DFT results

When the gas-phase ion-pair formation e⁻ + ZrCl2 → ZrCl⁺ + Cl⁻ + e⁻ is calculated with PBE0-D3(BJ)//ωB97X-D3(BJ) (remark: not checked against measurements), the thermochemical threshold at 0 K is 8.37 eV.
When the fragmentation of an isolated Te(CF<sub>3</sub>)Cl molecule into TeCl⁻ and CF<sub>3</sub> upon electron attachment is calculated with CCSD(T)//ωB97X-D3(BJ) (remark: not checked against measurements), the thermochemical threshold at 0 K is -0.25 eV.
When the SiH<sub>2</sub>(OCH<sub>2</sub>CF<sub>3</sub>) + H⁻ channel of DEA to gaseous SiH<sub>3</sub>(OCH<sub>2</sub>CF<sub>3</sub>) is calculated with B2GP-PLYP-D3(BJ)//ωB97X-D3(BJ) (remark: not checked against measurements), the thermochemical threshold at 0 K is 3.34 eV.
We ran B2GP-PLYP-D3(BJ)//ωB97X-D3(BJ) on the gas-phase dissociative electron attachment e⁻ + Ni(C2H4)(CO) → Ni(CO)⁻ + C2H4 (remark: not checked against measurements) and found that its thermochemical threshold at 0 K is 1.10 eV.
We ran PBE0-D3(BJ)//ωB97X-D3(BJ) on the gas-phase dissociative ionization e⁻ + SnMe2(OMe)2 → SnMe2(OMe)⁺ + OCH3 + 2 e⁻ (remark: not checked against measurements) and found that its thermochemical threshold at 0 K is 9.75 eV.
We ran PBE0-D3(BJ)//ωB97X-D3(BJ) on the gas-phase dissociative electron attachment e⁻ + GaH2(NEt2) → GaH(NEt2) + H⁻ (remark: not checked against measurements) and found that its thermochemical threshold at 0 K is 2.74 eV.
When the gas-phase ion-pair formation e⁻ + Rh(acac)2 → Rh(acac)⁺ + acac⁻ + e⁻ (acac: acetylacetonato) is calculated with PBE0-D3(BJ)//ωB97X-D3(BJ) (remark: not checked against measurements), the thermochemical threshold at 0 K is 8.17 eV.
We ran r²SCAN-D4//ωB97X-D3(BJ) on the gas-phase dissociative ionization e⁻ + Ni(CO)2(py) → Ni(CO)2⁺ + pyridine + 2 e⁻ (py: pyridine) (remark: not checked against measurements; the double hybrid and the other functionals disagree) and found that its thermochemical threshold at 0 K is 9.62 eV.
We ran PBE0-D3(BJ)//ωB97X-D3(BJ) on ion-pair production in the gas phase (e + YBr<sub>2</sub>(NH<sub>2</sub>) → YBr<sub>2</sub>⁺ + NH<sub>2</sub>⁻ + e) (remark: not checked against measurements) and found that its thermochemical threshold at 0 K is 10.22 eV.
When the gas-phase ion-pair formation e⁻ + WCpH2 → WCpH⁺ + H⁻ + e⁻ is calculated with r²SCAN-D4//ωB97X-D3(BJ) (remark: not checked against measurements; a ground state's spin is unsure), the thermochemical threshold at 0 K is 8.59 eV.
When the gas-phase dissociative electron attachment e⁻ + Rh(CO)(PF3) → Rh(CO)⁻ + PF3 is calculated with B2GP-PLYP-D3(BJ)//ωB97X-D3(BJ) (remark: not checked against measurements), the thermochemical threshold at 0 K is 0.05 eV.
We ran PBE0-D3(BJ)//ωB97X-D3(BJ) on the gas-phase dissociative ionization e⁻ + Si(OH)(OEt) → Si(OH) + OEt⁺ (rearranged) + 2 e⁻ (remark: not checked against measurements) and found that its thermochemical threshold at 0 K is 10.94 eV.
When the gas-phase dissociative ionization e⁻ + GaMe2(iBu) → GaMe2 + iBu⁺ (rearranged) + 2 e⁻ is calculated with r²SCAN-D4//ωB97X-D3(BJ) (remark: not checked against measurements), the thermochemical threshold at 0 K is 9.31 eV.
We ran PBE0-D3(BJ)//ωB97X-D3(BJ) on the gas-phase dissociative ionization e⁻ + ZnH(SMe) → Zn(SMe) + H⁺ + 2 e⁻ (remark: not checked against measurements) and found that its thermochemical threshold at 0 K is 16.79 eV.
We ran PBE0-D3(BJ)//ωB97X-D3(BJ) on the gas-phase dissociative ionization e⁻ + Hf(NH2)2(NMe2) → Hf(NH2)(NMe2)⁺ + NH2 + 2 e⁻ (remark: not checked against measurements) and found that its thermochemical threshold at 0 K is 10.22 eV.
We ran ωB97M-V//ωB97X-D3(BJ) on the gas-phase dissociative ionization e⁻ + Zr(OiPr) → Zr⁺ + OiPr + 2 e⁻ (remark: not checked against measurements; an atom's spin-orbit lowering may be too small) and found that its thermochemical threshold at 0 K is 11.40 eV.
We ran B2GP-PLYP-D3(BJ)//ωB97X-D3(BJ) on the dissociative attachment process e + GeCl<sub>2</sub>Br → Br + GeCl<sub>2</sub>⁻ in the gas phase (remark: not checked against measurements) and found that its thermochemical threshold at 0 K is -0.03 eV.
We ran ωB97M-V//ωB97X-D3(BJ) on the gas-phase dissociative ionization e⁻ + Ru(CO)5 → Ru(CO)4 + CO⁺ + 2 e⁻ (remark: not checked against measurements) and found that its thermochemical threshold at 0 K is 15.50 eV.
When the dissociative attachment process e + SnF<sub>2</sub>(OH) → F + SnF(OH)⁻ in the gas phase is calculated with ωB97M-V//ωB97X-D3(BJ) (remark: not checked against measurements), the thermochemical threshold at 0 K is 1.93 eV.
When the SnI<sub>2</sub> + I⁻ channel of DEA to gaseous SnI<sub>3</sub> is calculated with PBE0-D3(BJ)//ωB97X-D3(BJ) (remark: not checked against measurements), the thermochemical threshold at 0 K is -1.82 eV.
When the gas-phase dissociative ionization e⁻ + AlCpH2 → AlH2⁺ + Cp + 2 e⁻ is calculated with B2GP-PLYP-D3(BJ)//ωB97X-D3(BJ) (remark: not checked against measurements), the thermochemical threshold at 0 K is 10.44 eV.
When the gas-phase dissociative ionization e⁻ + Al(SiMe3)Cl → Al(SiMe3) + Cl⁺ + 2 e⁻ is calculated with ωB97M-V//ωB97X-D3(BJ) (remark: not checked against measurements), the thermochemical threshold at 0 K is 16.96 eV.
We ran B2GP-PLYP-D3(BJ)//ωB97X-D3(BJ) on the gas-phase dissociative ionization e⁻ + Cu(acac)(NH3) → Cu(acac) + NH3⁺ + 2 e⁻ (acac: acetylacetonato) (remark: not checked against measurements) and found that its thermochemical threshold at 0 K is 11.28 eV.
We ran CCSD(T)//ωB97X-D3(BJ) on the gas-phase dissociative electron attachment e⁻ + ZnMe(iPr) → ZnMe + iPr⁻ (remark: not checked against measurements) and found that its thermochemical threshold at 0 K is 3.07 eV.
When the gas-phase dissociative ionization e⁻ + SiBr(OMe)3 → Si(OMe)3⁺ + Br + 2 e⁻ is calculated with ωB97M-V//ωB97X-D3(BJ) (remark: not checked against measurements), the thermochemical threshold at 0 K is 10.40 eV.
We ran r²SCAN-D4//ωB97X-D3(BJ) on the gas-phase dissociative ionization e⁻ + InMe(SiMe3) → In(SiMe3)⁺ + CH3 + 2 e⁻ (remark: not checked against measurements) and found that its thermochemical threshold at 0 K is 7.59 eV.
We ran B2GP-PLYP-D3(BJ)//ωB97X-D3(BJ) on the gas-phase ion-pair formation e⁻ + SiF3(acac) → SiF2(acac)⁺ + F⁻ + e⁻ (acac: acetylacetonato) (remark: not checked against measurements) and found that its thermochemical threshold at 0 K is 7.89 eV.
When dissociative electron ionisation of an isolated RuI(CO)<sub>3</sub> molecule into RuI(CO)<sub>2</sub>⁺, neutral CO and 2 outgoing electrons is calculated with PBE0-D3(BJ)//ωB97X-D3(BJ) (remark: not checked against measurements), the thermochemical threshold at 0 K is 9.84 eV.
We ran ωB97M-V//ωB97X-D3(BJ) on the gas-phase dissociative ionization e⁻ + MeCHO → HCO⁺ + CH3 + 2 e⁻ (parent molecule: acetaldehyde) and found that its thermochemical threshold at 0 K is 11.79 eV.
When the gas-phase dissociative electron attachment e⁻ + Me2S2 → SMe⁻ + SMe (parent molecule: dimethyl disulfide) is calculated with PBE0-D3(BJ)//ωB97X-D3(BJ) (remark: not checked against measurements), the thermochemical threshold at 0 K is 1.01 eV.
When the TaHCl<sub>2</sub> + Cl⁻ channel of DEA to gaseous TaHCl<sub>3</sub> is calculated with PBE0-D3(BJ)//ωB97X-D3(BJ) (remark: not checked against measurements), the thermochemical threshold at 0 K is 1.06 eV.
When the gas-phase dissociative ionization e⁻ + AlF3(PMe3) → AlF3 + PMe3⁺ + 2 e⁻ is calculated with PBE0-D3(BJ)//ωB97X-D3(BJ) (remark: not checked against measurements), the thermochemical threshold at 0 K is 9.20 eV.